First-principles data

| compound | space group | system | method | remark | ¹⁷O principal hyperfine coupling constant (smallest in magnitude) [MHz] | ¹⁷O principal hyperfine coupling constant (middle by magnitude) [MHz] | ¹⁷O principal hyperfine coupling constant (largest in magnitude) [MHz] | core contribution to the ¹⁷O Fermi contact term [MHz] |
|---|---|---|---|---|---|---|---|---|
| theta-Al₂O₃ | - | O-site vacancy, charge +1, spin 1/2, on the O site with 3 Al at a mean 1.83 Å, about Cs symmetry, nucleus: O with 3 Al at 1.75 to 1.89 Å, 3.18 Å from the atom with the most spin, mean of 2 alike | HSE | this charge is never the stable one | -8.25 | -8.35 | -15.1 | 1.56 |
| α-quartz SiO₂ | - | C interstitial defect, charge +1, spin 1/2, about C1 symmetry, nucleus: O with 1 C at 1.17 Å, part of the defect and with the most spin | HSE | a lower, rearranged state exists | 44.0 | 54.6 | -186 | 69.1 |
| tetragonal SrTiO₃ | - | Mg-for-Ti substitution, charge -1, spin 1/2, about C1 symmetry, nucleus: O with 2 Ti at 1.98 to 2.11 Å and 3 Sr at 2.68 to 2.79 Å, 2.38 Å from the atom with the most spin | HSE | this charge is never the stable one; some of the distortion may be the host's own | 22.8 | 23.7 | -181 | 59.3 |
| wurtzite ZnO | - | defect pair of a N-for-O substitution and an O-site vacancy, charge 0, spin 1/2, about Cs symmetry, nucleus: O with 4 Zn at 1.97 to 1.99 Å, 3.78 Å from the atom with the most spin | HSE | this charge is never the stable one | -16.3 | -16.3 | -28.8 | 3.11 |
| bixbyite In₂O₃ | - | Ni-for-In substitution, charge 0, spin 1/2, on the In site with 6 O at a mean 2.18 Å, about Ci symmetry, nucleus: O with 3 In at 2.11 to 2.17 Å and 1 Ni at 2.18 Å, 2.18 Å from the atom with the most spin, mean of 2 alike | HSE | - | -35.9 | -36.0 | -73.5 | 9.87 |
| monoclinic HfO2 | P21/c | interstitial O next to interstitial O, charge -1, spin 1/2, about C1 symmetry, nucleus: O with 1 O at 1.46 Å and 3 Hf at 2.17 to 2.79 Å, part of the defect, 4.48 Å from the atom with the most spin | HSE | this charge is never the stable one | -0.10 | 0.11 | 0.21 | 0.02 |
| hafnon (HfSiO₄) | - | defect pair of a N-for-O substitution and an O-site vacancy, charge +2, spin 1/2, about Cs symmetry, nucleus: O with 1 Si at 1.63 Å and 2 Hf at 2.09 to 2.35 Å, 2.91 Å from the atom with the most spin, mean of 2 alike | HSE | - | -2.57 | -2.66 | -10.3 | 1.86 |
| HfZrO₄ | No. 7 | C-for-O substitution, polar orthorhombic phase, Hf and Zr in alternate (001) planes, charge +1, spin 1/2, on the O site with 2 Hf and 2 Zr at a mean 2.19 Å, about C1 symmetry, nucleus: O with 2 Zr at 2.04 to 2.18 Å and 1 Hf at 2.10 Å, 2.72 Å from the atom with the most spin | HSE | this charge is never the stable one | -5.38 | -5.48 | -20.4 | 3.80 |
| rutile SnO₂ | No. 136 | defect pair of a N-for-O substitution and a H interstitial defect, charge +1, spin 1/2, about Cs symmetry, nucleus: O with 3 Sn at 2.07 to 2.09 Å and 1 H at 2.32 Å, 2.92 Å from the atom with the most spin, mean of 2 alike | HSE | a lower, rearranged state exists | -0.17 | -0.52 | -8.32 | 1.78 |
| InGaZnO₄ | No. 10 | Ir-for-Ga substitution, Ga and Zn ordered in rows, charge +1, spin 1/2, about Cs symmetry, nucleus: O with 1 Ga at 1.89 Å, 1 Ir at 1.94 Å and 1 Zn at 2.06 Å, 1.94 Å from the atom with the most spin, mean of 2 alike | HSE | - | -28.2 | -32.5 | -74.5 | 9.65 |
| hexagonal La2O3 | P-3m1 | vacancy of O, charge -2, spin 1, on the O site with 4 La at a mean 2.39 Å, about C3v symmetry, nucleus: O with 6 La at 2.64 to 2.84 Å, 5.19 Å from the atom with the most spin, mean of 3 alike | HSE | - | 1.71 | 2.22 | 2.89 | -0.44 |
| monoclinic ZrO₂ | No. 14 | oxygen–zirconium divacancy, charge -3, spin 1/2, on the O site with 3 Zr at a mean 2.09 Å, about C1 symmetry, nucleus: O with 4 Zr at 2.11 to 2.30 Å, 2.11 Å from the atom with the most spin | HSE | - | -1.53 | -1.71 | -7.20 | 0.83 |
| periclase (MgO) | - | Mg-site vacancy, charge -1, spin 1/2, about C4v symmetry, nucleus: O with 6 Mg at 2.08 to 2.15 Å, 2.93 Å from the atom with the most spin, mean of 4 alike | HSE | HSE06, which gave the structure, may spread the hole too far | 2.78 | 2.81 | -11.9 | 3.91 |
| anatase TiO₂ | - | Cu-for-Ti substitution, charge -1, spin 1, about D2d symmetry, nucleus: O with 2 Ti at 1.90 to 1.91 Å and 1 Cu at 1.99 Å, 1.99 Å from the atom with the most spin, mean of 2 alike | HSE | - | -10.4 | -11.2 | -55.2 | 12.3 |
| rutile GeO₂ | No. 136 | Al-for-Ge substitution, charge 0, spin 1/2, about Cs symmetry, nucleus: O with 3 Ge at 1.89 to 1.90 Å, 2.66 Å from the atom with the most spin, mean of 2 alike | HSE | - | 2.30 | 2.66 | -12.9 | 3.96 |
| C-type Y₂O₃ | - | O-site vacancy, charge +1, spin 1/2, about C1 symmetry, nucleus: O with 4 Y at 2.24 to 2.34 Å, 2.31 Å from the atom with the most spin | HSE | - | -5.48 | -5.74 | -11.0 | 1.01 |